{"formula": "a Si dangling bond (backed by two Si and one O) with Sb in place of the Si near the interface of SiO2 on Si0.75Ge0.25(001) strained to Si", "case": "0.8 Å into the Si0.75Ge0.25 from interface 2", "xc": "HSE06", "remark": "one site in one model; shallow levels aren't counted", "charge state stable throughout the band gap of Si0.75Ge0.25 [e]": 0.00}
{"formula": "interstitially incorporated H close to where the HfO2/SiO2 stack meets a strained Si0.75Ge0.25(001) layer pseudomorphic to Si", "case": "0.3 Å into the amorphous SiO2 from interface 4, the lower (001) face of Si0.75Ge0.25 against SiO2, bonded to 1 O at charge +1, bonded to 1 Si at charge -1", "xc": "r²SCAN", "remark": "one site in one model; shallow levels aren't counted; its depth differs with its charge", "charge state stable throughout the band gap of Si0.75Ge0.25 [e]": -1}
{"formula": "In on Si's site near the interface of pseudomorphic Si0.75Ge0.25 on Si(001)", "case": "2.0 Å into the Si from interface 1, at a site bonded to 4 Si", "xc": "r²SCAN", "remark": "one site in one model; shallow levels aren't counted", "charge state stable throughout the band gap of Si0.75Ge0.25 [e]": -1}